orthorhombic HfZr2Nb6Mo3 (space group #65) by MACE-MPA-0 (machine-learned potential) -> polycrystalline shear wave velocity 1.818 km s⁻¹, Θ_D (elastic) 232.2 K
Mg2Zn3S2SeTe2 (space group Cm) by DFT-PBEsol -> ΔH_f -0.78 eV per atom
trigonal La3As2Sb (space group #164) by MACE-MPA-0 (machine-learned potential) -> bulk modulus B_0 57 GPa
hexagonal Mg3Cu2Ag3 (space group #189) by DFT-PBEsol -> bulk modulus B_0 79 GPa
trigonal WMo3S6Te2 (space group #156), +2.4% biaxial strain in the (0001) plane by r2SCAN+rVV10 -> relative change in the (0001) interplanar spacing -0.992 %
hexagonal Hf2ZnN (space group #194) by DFT-HSE06 (remark: without LO-TO splitting) -> highest-frequency Γ mode without LO–TO splitting 557 cm-1
Pd2AgAl (space group P4/mmm) by DFT (LDA) -> DOS near E_F (about ±0.2 eV) 0.301 states/eV per atom, mean magnitude of the group velocity on the Fermi surface 8.698 10⁵ m/s
tetragonal AlBP2 (space group #115), +0.5% biaxial strain in the (001) plane by DFT-PBEsol -> lowest q = 0 optical phonon frequency ν_opt (minus sign if imaginary) 179.8 cm-1, average lattice thermal conductivity at 300 K 85.07 W/m·K, 300 K lattice thermal conductivity (LTC) transverse to the c axis 91.01 W/m·K, c-axis κ_lat at 300 K 73.18 W/m·K, κ_l,avg (300 K, no isotope scattering) 86.26 W/m·K
monoclinic ScAlO3 (space group #11) by vdW-DF-C09 (remark: doubtful: it includes the strain energy of another functional's geometry) -> ΔH_f -3.48 eV per atom
CaHgNi4 (space group F-43m) by PET-OMat-S (machine-learned potential) -> ΔH_f -0.11 eV per atom
cubic LiCaZrAu (space group #216) by PET-MAD-S 1.6 (machine-learned potential) -> lowest q = 0 optical phonon frequency ν_opt (minus sign if imaginary) 86.67 cm-1
In2AlN3 (space group P3m1) by revM11 -> computed band gap 6.78 eV